First-principles data

r2SCAN+rVV10 with HSE06 band edges + a hydrogenic model with r2SCAN's band mass predicts that Hf on Cd's site in wurtzite CdS [P63mc] (remark: spin-orbit coupling matters here, and is left out; not converged with the cell's size; less sure for a partly filled d or f shell) has a (+1/+2) defect level above the top of the valence band of 2.11 eV, a (+1/+2) defect level below the bottom of the conduction band of 0.12 eV, a (0/+1) defect level above the top of the valence band of 2.20 eV and a (0/+1) defect level below the bottom of the conduction band of 0.03 eV.
r2SCAN+rVV10 gives wurtzite AlN with Li on 8.33% of the cation sites and Hf on 16.7% of the cation sites (stress-free, one quasi-random Al36Hf8Li4N48 cell, single domain) (remark: not checked against measurements) a piezoelectric modulus e33 of 2.38 C/m2, a piezoelectric modulus e31 of -0.63 C/m2, a piezoelectric modulus e15 of -0.37 C/m2 and a thin-film piezoelectric stress constant e31,f (clamped) of -1.85 C/m2.
r2SCAN+rVV10 predicts that tetragonal (P4mm) PbZr₀.₅Ti₀.₅O₃(001) sandwiched between short-circuited Ag(001) electrodes (17 cation planes thick, ending in PbO, ordered alloy, fcc Ag strained to fit the film, single domain) (remark: not checked against measurements; an interface reacted) has a polarization perpendicular to the film for the geometry of its central layers, taken at zero electric field of 82.6 μC cm⁻², an electric displacement field at the center of the film of 82.1 μC cm⁻² and an out-of-plane lattice strain in the center of the film relative to bulk under the same in-plane strain of -0.1 %.
RPBE//rev-vdW-DF2 predicts that the elementary step CH₃CO* + * → CH₃C* + O* on Rh(111) has an intrinsic activation energy of the surface step, from the adsorbed reactant of 1.49 eV.
r2SCAN + harmonic transition-state theory gives Si dangling bond (two Si and one O back bonds) near the interface of HfO₂ on Si(001) with a SiO₂ interlayer (0.6 Å into the Si from interface 1, the upper (001) face of Si against SiO2, total charge 0, reaction: Si-H + H2O → Si-OH + H2) (remark: one path at one site in one model; only H's modes are counted, with one too many at the saddle; no tunnelling; not checked against measurements) a forward H/D kinetic isotope effect at 125 °C of 1.0 and a forward H/D kinetic isotope effect at 400 °C of 1.0.
r2SCAN molecular dynamics gives a recoiling N atom in Si₃N₄ (silicon nitride) (beta-Si₃N₄ lattice, 182 atoms, 0 K, site with 3 Si nearest neighbours and on no triad axis, [0.1 -0.05 -0.05 1] knock-on at 38° to an outgoing bond vector, extrapolating to pass 1.1 Å from a Si site after 1.4 Å, single run at recoil energy 20.6 eV) a potential energy relative to the perfect crystal at 2.72 fs of 3.36 eV, a potential energy relative to the perfect crystal at 3.45 fs of 5.14 eV, a potential energy relative to the perfect crystal at 5.06 fs of 8.09 eV, a potential energy relative to the perfect crystal at 7.81 fs of 7.57 eV, a potential energy relative to the perfect crystal at 11.77 fs of 10.14 eV and a potential energy relative to the perfect crystal at 18.28 fs of 14.72 eV.
DD-PBE0 on HSE06 geometries gives the Li-vacancy pair (Liᵢ–V_{Si}) in α-quartz silicon dioxide [P3₂21] (charge -2, spin 1/2, about C1 symmetry, nucleus: Si with 4 O at 1.60 to 1.64 Å, 1.6 Å from the atom with the most spin) (remark: HSE06, which gave the structure, may spread the hole too far; the isotropic part lacks core polarization) a ²⁹Si isotropic hyperfine coupling constant of 36.4 MHz and a ²⁹Si anisotropic HFCC A_aniso (A∥ = A_iso + 2A_aniso) of 1.23 MHz.
r2SCAN+rVV10//rev-vdW-DF2 predicts that decomposition of adsorbed CHCHCHCHC to adsorbed CHCHCH and adsorbed CHC on Al/Ir-terminated IrAl(110) (remark: the same calculation in rev-vdW-DF2 missed its lab check) has an intrinsic activation energy of the surface step, from the adsorbed reactant of 1.02 eV.
PBEsol predicts that a H interstitial (Hᵢ) in diamond-cubic germanium [Fd3̄m] (in the q = +1 charge state) has a hydrogen–germanium distance for the 2 closest germanium neighbors of 1.67 Å and a H–Ge distance (3rd to 8th nearest Ge atoms) of 3.20 Å.
harmonic transition-state theory on RPBE//rev-vdW-DF2 predicts that CH₂C(CH₂)CHO* + O* → CH₂C(CH₂)CO* + OH* on Ru(0001) has a log10 of the forward rate coefficient in s⁻¹ per surface site at 200 °C, for unit coverages of the reactants of -1.8, a log10 of the forward rate coefficient in s⁻¹ per surface site at 300 °C, for unit coverages of the reactants of 0.9, a log10 of the forward rate coefficient in s⁻¹ per surface site at 400 °C, for unit coverages of the reactants of 2.8 and a log10 of the reverse rate coefficient in s⁻¹ per surface site at 300 °C, for unit coverages of the reacting species of 4.2.
r2SCAN ΔSCF on r2SCAN+rVV10 geometries predicts that a Si atom (in C3H9Si; bonded to 3 C, and to O of the surface) of the adsorbed product of the step O-H* + SiMe3(NMe2) → O-SiMe3* + HNMe2 on amorphous HfO₂ surface with OH at an areal density of 6.7 nm⁻² (0.84 nm⁻² coverage) (remark: not checked against measurements; one small patch, and a learned potential made the glass; the product may have lower forms) has a ΔBE(Si 2p3/2) vs. Si bonded to N and 3 C in Me3SiNMe2(g) of -0.72 eV, an initial-state part of the Si 2p3/2 shift (relative to Si bonded to N and 3 C in gaseous SiMe3(NMe2)) of 0.10 eV and a final-state (screening) part of the Si 2p3/2 shift (relative to Si bonded to N and 3 C in gaseous SiMe3(NMe2)) of -0.82 eV.
LAK + Boltzmann transport with a constant relaxation time gives LaNi₄Si [Cmmm] (r2SCAN cell and atomic positions, with b > a > c) (remark: the same calculation in r2SCAN missed its lab check on Hall coefficients for a constant mean free path) a low-field Hall coefficient R0 for H ∥ a at T = 295 K of -0.352 ×10⁻¹⁰ m³/C, an ordinary Hall coefficient for B ∥ b and ωcτ ≪ 1 at 295 K (RH < 0 for electrons) of 0.378 ×10⁻¹⁰ m³/C, an initial slope dρ_H/dB of the ordinary Hall resistivity at 295 K for B ∥ c (negative if electron-like) of -3.38 ×10⁻¹⁰ m³/C and a directional mean of the ordinary Hall coefficient for ωcτ ≪ 1 at 295 K (RH < 0 for electrons) of -1.12 ×10⁻¹⁰ m³/C.
r2SCAN predicts that an In atom (with a share of the trapped electrons; neighbours O at 2.11, 2.18, 2.19 and 2.39 Å; nearest metal In at 2.72 Å; 3.56 Å from the defect) at interstitial H (charge -1; as a hydroxyl; nearest metals Ga at 2.4 Å, Zn at 2.6 Å, In at 2.8 Å, Zn at 3.3 Å and Zn at 3.4 Å) in low-density amorphous InGaZnO₄ (4.75 g/cm³) (remark: not checked against measurements; a learned potential made the glass; metals trap two of the electrons, and in HSE06 such forms are almost never as stable as charge +1; includes a lasting rearrangement of the glass; without the cell's charged background, about 0.2 eV higher per unit of positive charge; with the core hole its sign may differ) has an initial-state In 1s core-level binding energy shift relative to the In average in the defect-free film of -0.05 eV and an In 1s binding energy shift in the initial-state approximation, relative to the same atom without the defect of 0.34 eV.
r2SCAN+rVV10 on rescaled r2SCAN geometries predicts that a N interstitial (Nᵢ) in Nb (niobium metal) [Im3̄m] (in equilibrium with NH₃ and H₂ at 1 bar each, compound phases excluded) (remark: the same calculation in r2SCAN missed its lab check on heats of solution; beyond the dilute limit, so only a formal value) has a log₁₀ solubility of N (N/host atomic ratio) at 100 °C of 32.9, a log₁₀ solubility of N (N/host atomic ratio) at 400 °C of 19.0 and a log₁₀ solubility of N (N/host atomic ratio) at 800 °C of 12.8.
r2SCAN predicts that Cl at the Σ5 (210)[001] symmetric tilt grain boundary in fcc Ir (one solute atom per 0.83 nm²) (remark: not checked against measurements; the fracture surfaces are metastable) has a FS segregation energy with the solute in its most stable site on either fracture surface, substitutional site in bulk Ir as zero (negative = bound) of -7.25 eV.
B3LYP-D4/C-PCM predicts that the aqueous cleavage of the Si-O bond of Si(OH)3-OCH3 (a cluster model of deposited SiO2) by water (associative route in pure H₂O, 3 explicit waters in addition to the reactants) (remark: this method missed its lab check) has a rise in G at 25 °C evaluated between the same two points as the ωB97M-V barrier of 94.9 kJ/mol.
r2SCAN ΔSCF on r2SCAN+rVV10 geometries gives a Ti atom (in C6H18N3Ti; bonded to 3 N, and to 3 Cu of the surface) of the adsorbed product of the step Ti(NMe2)4 → Ti(NMe2)3* + NMe2* on bare Cu(111) (coverage 1.14 per nm²) (remark: its lab check passed, but had no case like this; its calibration, in a metal, may not carry over; the product may have lower forms; less sure for a transition metal in a compound) an EB(Ti 2p3/2) (EF = 0, calibrated to one experimental line) of 455.29 eV.
transition-state theory on rev-vdW-DF2//r2SCAN+rVV10 (no better than guessing on published processes) predicts that the initial uptake of bis(cyclopentadienyl)dimethylhafnium after the inhibitor butanal (100 Pa; a full layer wherever it stays) on bare W(110) versus amorphous Si₃N₄ with surface densities of 4.3 nm⁻² NH₂ and 4.3 nm⁻² NH (precursor pressure of 10 Pa) (remark: this method missed its lab check on sticking probabilities; first steps on ideal surfaces, not a film's selectivity; one patch of a glass that a learned potential made; the slab has a lower form; this approach missed its lab check on selectivity; uptake on W(110) is rough) has a log10(R_W(110)/R_Si₃N₄) for uptake at 150 °C of 3.7, a log10(R_W(110)/R_Si₃N₄) for uptake at 250 °C of 3.2 and a log10(R_W(110)/R_Si₃N₄) for uptake at 350 °C of 2.0.
ωB97M-V/C-PCM//B3LYP-D4 with no outer waters gives the conversion of aqueous [Mn(H₂O)₆]²⁺ to [Mn(C₃H₄N₂)(OH)(H₂O)₄]⁺ by uptake of C₃H₃N₂⁻ and loss of H₂O (ligand, in any protonation state: imidazole) (remark: the same calculation in ωB97M-V/SMD missed its lab check) a log₁₀ K_bind (25 °C) of 12.7.
LC-ωPBE-D3(BJ)/SMD//B3LYP-D4 predicts that Si–Ge bond cleavage in Si(GeH₃)(OH)₂-GeH₃ (a cluster model of SiGe) by HF in aqueous solution (associative pathway, 3 additional explicit waters, etchant concentration 1 mol/L) (remark: this method missed its lab check; the change with temperature is unreliable; ωB97M-V's barriers for Ge and SiGe are far above those from measured etch rates) has a per-bond log10 TST rate (rate in s⁻¹) for 1 M etchant at T = 80 °C of 0.7.
PBEsol + Boltzmann transport with a constant mean free path gives Nb₃Ru₅B₂ [P4/mbm] (after r2SCAN structural relaxation) (remark: not checked against measurements) a transverse ordinary magnetoresistance Δρ/ρ0 (three-axis mean, B × mean free path = 100 T·nm) of 0.57 %, a transverse ordinary magnetoresistance Δρ/ρ0 (three-axis mean, B × mean free path = 1000 T·nm) of 30 %, an orbital Δρ∥/ρ0 averaged over three axes at Bℓ = 100 T·nm of 0.36 % and an orbital Δρ∥/ρ0 averaged over three axes at Bℓ = 1000 T·nm of 15 %.
HSE06 predicts that the H-vacancy pair (Hᵢ–V_{O}) in alpha-aluminium oxide [R3̄c] (lowest-energy configuration for each charge state) (remark: not checked against measurements) has a lowest eigenvalue of the elastic dipole tensor in charge state -3, with the Fermi level at the VBM (positive for lattice expansion) of 6.6 eV, an intermediate principal component of the defect elastic dipole in charge state -3, Fermi energy at the valence-band maximum, positive for a defect that expands the host of 22.6 eV and a P_max(q = -3, EF = E_VBM), largest eigenvalue of the elastic dipole tensor (positive = expansion) of 50.4 eV.
r2SCAN+rVV10 gives one tantalum atom on an unsupported, defect-free monolayer of 1T-SnS₂ (relaxed adsorbed position, 48 atoms per periodic cell of the sheet) an E_HOMO vs. vacuum level on the side with the atom of -6.37 eV and a lowest unoccupied eigenvalue aligned to the electrostatic vacuum potential on the atom's side of -5.56 eV.
r2SCAN + dilute-defect thermodynamics gives a missing Al atom (Va_{Al}) in Al₃V (vanadium trialuminide) [I4/mmm] (Wyckoff site of multiplicity 2 (4/mmm) in the D022-ordered structure) (remark: this method missed its lab check on diffusion in compounds; uses lower magnetic states in which it wasn't relaxed) an apparent activation energy of defect formation at 300 °C in the perfectly stoichiometric compound of 1.96 eV, an Arrhenius formation energy at 300 °C in Al-rich material (0.2 at.% excess Al) of 2.42 eV and an Arrhenius formation energy at 300 °C in V-rich material (0.2 at.% excess V) of 1.62 eV.
scalar-relativistic LDA gives the F–Co pair (neutral atoms, isolated) (lowest-energy electronic solution found, head-on encounter, energy as ECM) (remark: not checked against measurements) a distance of closest approach at 1000 eV of 0.3926 Å and a distance of closest approach at 3000 eV of 0.2483 Å.
PBEsol gives P substituting for Cu at the (112)[1-10] symmetric tilt grain boundary in θ-CuAl2 (one solute atom per 0.83 nm²) (remark: not checked against measurements; the fracture surfaces are metastable) a Rice-Wang ΔW_sep per solute, no solute migration to a better surface site after cleavage (< 0 embrittling) of -1.00 eV.
PBE0-D3(BJ)/SMD//B3LYP-D4 with no outer waters and a literature proton hydration energy predicts that the aqueous equilibrium [WO2(OH)2(H2O)2] + Cl⁻ + H⁺ ⇌ [WO2Cl(OH)(H2O)2] + H2O (remark: not checked against measurements, and ωB97M-V/SMD's mean absolute error on binding constants is 8.1 log units) has a log Keq at 25 °C of 6.3.
ωB97X-D3(BJ) gives gaseous SnH3(SMe)⁺ (doublet, cation of: trihydrido(methanethiolato)tin) a net Hirshfeld charge on the Sn atom of 0.56 e, a Hirshfeld charge of each terminal hydrogen attached directly to the central tin of -0.02 e, a Hirshfeld charge on the methanethiolato ligand of 0.51 e, an integrated spin density on the Sn atom (Hirshfeld partitioning) of 0.02, an unpaired spin population on each terminal H of the central Sn from Hirshfeld analysis of 0 and a Hirshfeld spin population on the methanethiolato ligand of 0.96.
rev-vdW-DF2 predicts that the CH₂CHCH adsorbate on the Co/Si-terminated CoSi₂(110) facet has a net Bader charge of the adsorbate of -1.38 e, a work-function difference between the surface with and without the adsorbate, one adsorbate per 1.21 nm² of -0.38 eV and an ω_max of the adsorbate (harmonic) of 3038 cm-1.
r2SCAN ΔSCF predicts that the H-vacancy pair (Hᵢ–V_{Hf}) in HfZrO₄ (HZO) [Pc] (polar orthorhombic phase, Hf and Zr in alternate (001) planes, charge -3, atom: O with 1 H at 0.97 Å, 1 Hf at 2.14 Å and 1 Zr at 2.18 Å, 1.0 Å from the defect) (remark: such values missed their lab check) has an O 1s binding energy shift with respect to the corresponding site in the pristine bulk of 1.00 eV, an O 1s BE shift referenced to the mean over O sites in the pristine host of 0.78 eV, an initial-state term of ΔEB(O 1s) (defective minus perfect crystal, same site) of 0.24 eV and a final-state contribution to the O 1s core-level shift relative to the same site in the perfect crystal of 0.76 eV.
PBEsol predicts that rutile-type TiO₂ incorporating 3 Ga on the Ti sublattice and 1 Ga in the interstices per 16 formula units (most stable of the configurations tested, unstressed P1 structure, axes as in ideal rutile with a ≤ b) (remark: the same calculation in r2SCAN+rVV10 missed its lab check; the rutile cell can't hold a distortion that may lower it; undoped rutile TiO2 comes out much too soft) has a frequency of the a-polarised soft phonon of 212 cm-1, a b-axis soft-mode frequency of 178 cm-1, a polar soft-mode frequency ωSM along c of 256 cm-1, a soft-mode fraction of the ionic dielectric constant along a of 0.24, a soft-mode fraction of the ionic dielectric constant along b of 0.15 and a soft-mode fraction of the ionic dielectric constant along c of 0.21.
transition-state theory on rev-vdW-DF2//r2SCAN+rVV10 gives the ligand transfer O* + NbF5 → O-NbF4* + F*, which hands F to a top Cu atom (originally bonded to 3 O) on pristine CuO(111) surface (A = 1.39 nm² per surface cell) (remark: not checked against measurements; a higher saddle may lie on the way; its electronic state is in doubt; r2SCAN+rVV10 distorts this crystal's cell) a log10(k/s⁻¹) from the adsorbed state at 150 °C of 4.2, a log10(k/s⁻¹) from the adsorbed state at 250 °C of 5.7 and a log10(k/s⁻¹) from the adsorbed state at 350 °C of 6.7.